Simulation summary

- SiO2/4H-SiC structure with polar interfaces, Si atom (bonded to 4 C at 1.86 to 1.89 Å; 2.5 Å from the defect's centre; 1.4 Å into the 4H-SiC from the interface at the C face (000-1) of 4H-SiC) at a C dangling bond (backed by three Si) with added NH2 (charge 0; 0.6 Å into the amorphous SiO2 from the interface at the C face (000-1) of 4H-SiC) in a stack: r2SCAN ΔSCF on HSE06 geometries (remark: atoms' shifts narrowly missed their lab check; one small model of the interface; the frozen core made Si's shifts 12% too large in test molecules) Si 2p chemical shift relative to the same atom in the absence of the defect -0.09 eV
- HfO2/SiO2 on a (001)-oriented silicon substrate, Si atom (bonded to 4 Si at 2.34 to 2.38 Å; 2.7 Å from the defect's centre; 1.8 Å into the Si from the Si/SiO2 interface at the channel's upper face) at interstitial H (charge -1; 0.9 Å into the Si from the Si/SiO2 interface at the channel's upper face) in a stack: PBEsol ΔSCF on HSE06 geometries (remark: atoms' shifts narrowly missed their lab check; one small model of the interface; the frozen core made Si's shifts 12% too large in test molecules) binding-energy shift of the Si 2p photoemission line from its mean position in the defect-free Si interior -0.75 eV, Si 2p binding energy shift due to initial-state effects, relative to the line averaged over the silicon interior before the defect is introduced -0.85 eV, total minus initial-state Si 2p binding energy shift, both relative to the interior average of the defect-free Si 0.10 eV
- SiO2 film on the Si(001) substrate, Si atom (bonded to 1 O at 1.69 Å and 3 Si at 2.35 to 2.36 Å; 1.8 Å from the defect's centre; 0.7 Å into the Si from the interface) at a regular Si-Si bond with added H (charge -1; 0.3 Å into the amorphous SiO2 from the interface) in a stack: PBEsol ΔSCF on HSE06 geometries (remark: atoms' shifts narrowly missed their lab check; one small model of the interface; the passivant doesn't stay bonded at the defect; the frozen core made Si's shifts 12% too large in test molecules) binding-energy shift of the Si 2p photoemission line from its mean position in the defect-free Si interior 0.55 eV, Si 2p binding energy shift due to initial-state effects, relative to the line averaged over the silicon interior before the defect is introduced 0.13 eV, total minus initial-state Si 2p binding energy shift, both relative to the interior average of the defect-free Si 0.42 eV
- Si0.5Ge0.5 biaxially strained to match the underlying Si(001) substrate, Si atom (bonded to 3 Si at 2.34 to 2.35 Å and 1 Ge at 2.38 Å; 4.6 Å from the defect's centre; 7.7 Å into the Si0.5Ge0.5 from the other interface) at interstitial H (charge -1; 7.9 Å into the Si0.5Ge0.5 from the interface) in a stack: r2SCAN ΔSCF on HSE06 geometries (remark: atoms' shifts narrowly missed their lab check; one small model of the interface; the frozen core made Si's shifts 12% too large in test molecules) Si 2p CLS vs. the mean BE in the defect-free Si0.5Ge0.5 interior -0.27 eV